{"compound": "Ca2ZnSnO5", "space_group": "Cmc2_1", "method": "r2SCAN", "average net Bader charge per Ca atom [e]": 1.57, "average net Bader charge per Zn atom [e]": 1.27, "average net Bader charge per Sn atom [e]": 2.47, "average net Bader charge per O atom [e]": -1.38}
{"compound": "Tl2Pb2US6", "space_group": "C2/m", "method": "r²SCAN+rVV10", "average net Bader charge per Tl atom [e]": 0.64, "average net Bader charge per Pb atom [e]": 1.09, "average net Bader charge per U atom [e]": 2.15, "average net Bader charge per S atom [e]": -0.93}
{"compound": "Sr2CoHfO6", "space_group": "P4/mmm", "method": "r²SCAN+U", "average net Bader charge per Sr atom [e]": 1.64, "average net Bader charge per Co atom [e]": 1.77, "average net Bader charge per Hf atom [e]": 2.68, "average net Bader charge per O atom [e]": -1.29}
{"compound": "Sr2Cu2PuS5", "space_group": "C2/m", "method": "r2SCAN", "average net Bader charge per Sr atom [e]": 1.55, "average net Bader charge per Cu atom [e]": 0.48, "average net Bader charge per Pu atom [e]": 1.87, "average net Bader charge per S atom [e]": -1.19}
{"compound": "Ta2V3P2", "space_group": "C2/m", "method": "r2SCAN", "average net Bader charge per Ta atom [e]": 0.79, "average net Bader charge per V atom [e]": 0.67, "average net Bader charge per P atom [e]": -1.79}
{"compound": "Ca4PtGa3", "space_group": "Pmm2", "method": "r2SCAN", "average net Bader charge per Ca atom [e]": 1.35, "average net Bader charge per Pt atom [e]": -1.90, "average net Bader charge per Ga atom [e]": -1.16}
{"compound": "Li2PaSe3", "space_group": "Immm", "method": "r²SCAN+rVV10", "average net Bader charge per Li atom [e]": 0.91, "average net Bader charge per Pa atom [e]": 2.10, "average net Bader charge per Se atom [e]": -1.30}
{"compound": "Zr3Cu2Zn4", "space_group": "Cccm", "method": "r2SCAN", "average net Bader charge per Zr atom [e]": 1.41, "average net Bader charge per Cu atom [e]": -0.82, "average net Bader charge per Zn atom [e]": -0.65}
{"compound": "CaAsI", "space_group": "P2_1/m", "method": "r²SCAN+rVV10", "average net Bader charge per Ca atom [e]": 1.45, "average net Bader charge per As atom [e]": -0.67, "average net Bader charge per I atom [e]": -0.78}
{"compound": "Ti5RuZn4", "space_group": "P4/mmm", "method": "r2SCAN", "average net Bader charge per Ti atom [e]": 1.18, "average net Bader charge per Ru atom [e]": -1.65, "average net Bader charge per Zn atom [e]": -1.06}
{"compound": "C18H15Cl2N3O2", "space_group": "P-1", "method": "r²SCAN+rVV10", "average net Bader charge per C atom [e]": 0.18, "average net Bader charge per H atom [e]": 0.11, "average net Bader charge per O atom [e]": -1.02, "average net Bader charge per N atom [e]": -0.80, "average net Bader charge per Cl atom [e]": -0.23}
{"compound": "Zr3Ni2PtZn3", "space_group": "P-62m", "method": "r2SCAN", "average net Bader charge per Zr atom [e]": 1.59, "average net Bader charge per Ni atom [e]": -1.35, "average net Bader charge per Pt atom [e]": -1.45, "average net Bader charge per Zn atom [e]": -0.20}